{"formula": "Hf3 Sn1", "sg": "Pm-3m, cubic", "xc": "r2SCAN", "shear modulus [GPa]": 58, "Young's modulus [GPa]": 149}